Computed values

formula & symmetry & case & theory & result \\
\hline
Cs$_2$AuH$_2$ & P2$_1$/m & - & r2SCAN+rVV10 & magnetic moment per atom 0.00 μB per atom \\
Cd$_3$Si$_2$Se$_6$ & P$\bar{3}$1c & - & r2SCAN+rVV10 & density ρ 5.41 g/cc; ΔE vs. competing phases 23 meV/atom; crystal binding energy relative to isolated atoms 3.30 eV per atom \\
NbS3-I & P-1 & (001) surface & r2SCAN+rVV10 & E$_{vac}$ − E$_{VBM}$ 5.08 eV \\
Ca$_2$NiSi$_3$ & C222$_1$ & - & r²SCAN & bulk modulus K 81 GPa \\
CuS$_4$O$_{13}$ & P2$_1$/c & - & r2SCAN+U+rVV10 & V/N 13.0 Å3/atom \\
Y$_2$ZnSe$_4$ & P6$_3$mc & - & r²SCAN & computed E$_{gap}$ 1.35 eV \\
Ge$_2$P$_2$Se$_6$ & P2$_1$/c & - & HSE06+D3 & formation enthalpy -0.16 eV per atom \\
NaSr$_4$Ni$_6$Zn$_2$Si & P$\bar{3}$m1 & - & r2SCAN+rVV10 & formation enthalpy -0.21 eV per atom \\
Li2Ta2Mo3Si2N10 & R3m & - & PBEsol & density ρ 7.41 g/cc; ΔE vs. competing phases 114 meV/atom; N(E$_F$) 0.33 per eV per atom \\
(0 0 1)-oriented Ag$_2$MgGeS$_4$ surface & I$\bar{4}$ & - & r²SCAN & specific surface energy 0.56 J/m^2 \\
Ra$_{28}$In$_{24}$OSe$_{19}$ & Cm & - & r2SCAN+rVV10 & formation enthalpy -1.46 eV per atom \\
Tl2Mg5Te8 & I-4m2 & - & r2SCAN+rVV10 & density ρ 4.94 g/cc; ΔE vs. competing phases 76 meV/atom; crystal binding energy relative to isolated atoms 2.95 eV per atom \\
BO & R$\bar{3}$m & - & r2SCAN+D4 & interlayer sliding barrier 2.87 meV/Å²; interlayer sliding barrier (at the harder gap if there are two) 2.87 meV/Å² \\
Ta$_2$Co$_3$Al & P6$_3$/mmc & - & r²SCAN & magnetic moment per atom 0.27 μB per atom \\
Sc$_{20}$O$_{19}$ & I4/m & - & r2SCAN+rVV10 & density ρ 4.57 g/cc; ΔE vs. competing phases 66 meV/atom; crystal binding energy relative to isolated atoms 6.67 eV per atom; N(E$_F$) 0.40 per eV per atom \\
KAuIn2S4 & P-3m1 & - & r2SCAN+rVV10 & V/N 23.5 Å3/atom \\